Computed values

LDA predicts that ZnSnO3 [C2/m, no. 12] has a lowest optical phonon at the zone centre (negative if imaginary) of 73.10 cm⁻¹. LDA gives InGaSb2 [P3m1, no. 156] a lowest optical phonon at the zone centre (negative if imaginary) of 31.94 cm⁻¹. PBE predicts that HfZrN2 [P4/mmm, no. 123] has a lowest optical phonon at the zone centre (negative if imaginary) of 171.0 cm⁻¹. PET-OMAD-S (machine-learned potential) predicts that Ti3MoN2 [Imm2, no. 44] has a lowest optical phonon at the zone centre (negative if imaginary) of 196.2 cm⁻¹.